Simulation summary

We ran r2SCAN+rVV10 on Cs2Ti2GeO7 in No. 113 and found that its formation energy from the elements is -2.7 eV atom⁻¹.

When Li2ThP2 in P-3m1 is calculated with r2SCAN+rVV10, the frequency of the lowest-lying optic mode at the zone centre is 161 1/cm and the wavenumber of the highest vibrational mode at the Brillouin zone center with TO–LO splitting is 435 1/cm.

We ran DD-RSH-CAM with spin-orbit coupling on Na2CdZnP2 in No. 59 and found that its calculated Eg is 1.4 eV.

When BaBi2Sb in No. 123 (wavelength: 532, thickness: 10) is calculated with DFT-PBEsol, the metric chroma (C*) is 6, the α_sol (flat surface) is 25 %, the light transmittance τv of a layer of thickness 10 nm under daylight illumination is 29 %, the photon-energy span of the hyperbolic band is 0.00 eV and the difference in %R between polarizations (λ = 532 nm) is 2 points.

When La3Yb in Pm-3m is calculated with DFT (r2SCAN), the D_calc is 6.73 g/cm^3, the cohesive energy is 3.44 eV atom⁻¹ and the density of states at the Fermi energy is 1.57 per eV per atom.

We ran DFT (r2SCAN) on HfAl5 in No. 123 and found that its D_calc is 5.22 g/cm^3, its cohesive energy is 4.31 eV atom⁻¹ and its density of states at the Fermi energy is 0.398 per eV per atom.

We ran DFT (r2SCAN) on Ti2Mo in I4/mmm and found that its magnetic moment per atom is 0.3 μB/atom.

We ran DFT (r2SCAN) on Mg2Ru2SiB in No. 22 and found that its magnetic moment per atom is 0.0 μB/atom.

When HfN in P63/mmc is calculated with DFT-PBEsol, the electron-phonon-coupling-weighted log-average phonon energy is 28.3 meV, the λL (clean limit) is 42 nm, the ξ0 (clean limit) is 4832 nm and the λ × mean-squared phonon energy is 593 meV².

When TlBH4 in No. 137 is calculated with a learned potential, harmonic, on a structure that the potential relaxed and DFT didn't, the MLIP-predicted lowest ω_opt(Γ) (< 0 if imaginary) is 30 1/cm, the ω_max(Γ) (MLIP, no LO-TO splitting) is 2324 1/cm, the lowest phonon frequency at cell-doubling wavevectors from a machine-learning potential (negative if imaginary) is 20 1/cm, the frequency of the most unstable phonon mode with a machine-learned interatomic potential (negative, or 0 if all modes are stable) is 0 1/cm, the MLIP maximum phonon frequency is 2362 1/cm and the mean phonon frequency ⟨ω⟩ (MLIP) is 968 1/cm.

We ran r2SCAN+U on Li5Cu3Co2O10 in No. 166 and found that its D_calc is 5.03 g/cm^3 and its signed distance to the hull of all other phases (positive above) is 16 meV atom⁻¹.

When NaSrBiI2 in No. 139 is calculated with r2SCAN+rVV10, the magnetic moment per atom is 0.0 μB/atom.

We ran DFT-PBE on CaCuH3 in No. 221 and found that its magnetic moment per atom is 0.0 μB/atom.

We ran DFT-PBEsol on PtAlGe in No. 216 and found that its magnetic moment per atom is 0.0 μB/atom.

We ran DFT (r2SCAN) on TiPtAl in No. 194 and found that its formation energy from the elements is -1.0 eV atom⁻¹.

When HgAl2S4 in I-4 is calculated with DFT (r2SCAN), the hydrostatic piezoelectric coefficient dh is 0.0 pC/N, the maximum shear-mode piezoelectric charge coefficient is 12.4 pC/N and the largest squared coupling factor of the thickness-shear mode is 5.2 %.

When K2Th2P3F in P-6m2 is calculated with DFT (r2SCAN), the atomic volume is 27 Å3/atom.

We ran hybrid DFT (HSE06) on MoO3 in No. 161 and found that its calculated Eg is 3.8 eV. In experiments on MoO3 (Pnma), the band gap is 3.1 eV (n-type).

When LiBeP in P63/mmc is calculated with hybrid DFT (HSE06), the magnetic moment per atom is 0.0 μB/atom.

When Li3Al3SiCl16 in No. 218 is calculated with DFT (r2SCAN), the D_calc is 1.84 g/cm^3, the signed distance to the hull of all other phases (positive above) is 0 meV atom⁻¹ and the cohesive energy is 3.59 eV atom⁻¹.

When CaCuP in P63/mmc is calculated with r2SCAN+rVV10, the D_calc is 4.11 g/cm^3, the signed distance to the hull of all other phases (positive above) is -125 meV atom⁻¹ and the cohesive energy is 4.30 eV atom⁻¹.

When WMoS4 in No. 187 is calculated with r2SCAN+D4, the formation energy from the elements is -0.9 eV atom⁻¹.

When Ba2InTaO6 in No. 225 is calculated with DFT (r2SCAN), the formation energy from the elements is -3.0 eV atom⁻¹.

When LaBeB3O7 in No. 7 is calculated with DFT-PBEsol, the static dielectric constant ε0 is 15.

We ran vdW-DF-cx on TlNbO3 in P4mm and found that its magnetic moment per atom is 0.0 μB/atom.

When Li15Cu8Si8 in No. 216 is calculated with DFT (r2SCAN), the lowest principal plasma energy is 6.44 eV, the α_sol (flat surface) is 22 %, the plasmonic quality factor −ε1/ε2 at 532 nm is 2.96, the reflectance at 532 nm is 75 %, the light transmittance τv of a layer of thickness 10 nm under daylight illumination is 82 % and the difference in %R between polarizations (λ = 532 nm) is 0 points.

When LiBa2NiN2 in No. 47 is calculated with DFT (r2SCAN), the magnetic moment per atom is 0.0 μB/atom.

We ran DFT (r2SCAN) on CsScW2O8 in No. 164 and found that its frequency of the most intense IR-active phonon from 770 to 1250 cm⁻¹ is 808 1/cm, its strongest IR line intensity at 770–1250 cm⁻¹ normalized to the sum over the entire spectrum is 59 %, its IR intensity of the strongest mode between 770 and 1250 cm⁻¹ is 5899 km/mol per formula unit and its volume-normalized sum of IR mode intensities from 770 to 1250 cm⁻¹ is 31.45 km/mol per Å³.

We ran r2SCAN+U on Li2CoTeO6 in No. 148 and found that its formation energy from the elements is -1.4 eV atom⁻¹.

We ran PBEsol with the coupling to phonons on Li2BaGe2 in No. 139 and found that its Sommerfeld constant γ is 9.99 mJ/(mol K²).

When LiPtSb in No. 216 is calculated with r2SCAN, from the optical spectrum, the intraband plasma energy ħω_p is 7.18 eV.

We ran DFT-PBEsol on CsTi2Bi2N in No. 123 and found that its electron-phonon resistivity at 300 K is 148 μΩ cm.